formula  system  theory  remark  result
anation of aqueous [CeF(H2O)7]²⁺ by F⁻ yielding [CeF2(H2O)6]⁺ + H2O  -  ωB97M-V/C-PCM//B3LYP-D4 with no outer waters  the same calculation in ωB97M-V/SMD missed its lab check  log10 of the binding constant at 25 °C 19.6
equilibrium in water between reactants [Au(H2O)2]⁺ + C2H3N3 and products [Au(C2H3N3)(H2O)]⁺ + H2O  ligand, in any protonation state: 1,2,4-triazole  LC-ωPBE-D3(BJ)/SMD//B3LYP-D4 with no outer waters  the same calculation in ωB97M-V/SMD missed its lab check; the method's mean absolute error on like measurements is 8.8 log units  log10 of the binding constant at 25 °C 11.7
the aqueous equilibrium [Ca(H2O)8]²⁺ + HPO4²⁻ ⇌ [Ca(HPO4)(H2O)7] + H2O  ligand, in any protonation state: phosphate  r2SCAN-D4/SMD//B3LYP-D4 with 12 explicit outer waters  the same calculation in ωB97M-V/SMD missed its lab check; the method's mean absolute error on like measurements is 1.9 log units  log10 of the binding constant at 25 °C 5.1
aqueous equilibrium [Ce(H2O)9]⁴⁺ + HO2⁻ ⇌ [Ce(HO2)(H2O)7]³⁺ + 2 H2O  ligand, in any protonation state: peroxide  PBE0-D3(BJ)/SMD//B3LYP-D4 with no outer waters  the same calculation in ωB97M-V/SMD missed its lab check; the method's mean absolute error on like measurements is 8.8 log units  log10 of the binding constant at 25 °C 33.1
reaction [Ga(H2O)6]³⁺ + C7H3NO4²⁻ ⇌ [Ga(C7H3NO4)(H2O)3]⁺ + 3 H2O in aqueous solution  ligand, in any protonation state: dipicolinate  ωB97M-V/SMD//B3LYP-D4 with 12 explicit outer waters  this method missed its lab check; the method's mean absolute error on like measurements is 1.8 log units; a structure keeps a stray imaginary mode  log10 of the binding constant at 25 °C 13.5; standard Gibbs energy of reaction at 25 °C -77.2 kJ/mol
ligand substitution in aqueous medium according to [Bi(HO2)2(H2O)4]⁺ + HO2⁻ → [Bi(HO2)2(H2O2)(OH)] + 3 H2O  ligand, in any protonation state: peroxide  LC-ωPBE-D3(BJ)/SMD//B3LYP-D4 with no outer waters  the same calculation in ωB97M-V/SMD missed its lab check; the method's mean absolute error on like measurements is 8.8 log units  log10 of the binding constant at 25 °C 19.3
coordination of the CH2N5⁻ anion to [Au(H2O)2]⁺ in water to yield neutral [Au(CH2N5)(H2O)] and release one H2O  ligand, in any protonation state: 5-aminotetrazolate  PBE0-D3(BJ)/SMD//B3LYP-D4 with no outer waters  the same calculation in ωB97M-V/SMD missed its lab check; the method's mean absolute error on like measurements is 8.8 log units  log10 of the binding constant at 25 °C 18.1
reaction [Co(H2O)6]²⁺ + C3H4N2 ⇌ [Co(C3H4N2)(H2O)5]²⁺ + H2O in aqueous solution  ligand, in any protonation state: pyrazole  PBE0-D3(BJ)/SMD//B3LYP-D4 with no outer waters  the same calculation in ωB97M-V/SMD missed its lab check; the method's mean absolute error on like measurements is 8.8 log units  log10 of the binding constant at 25 °C 3.1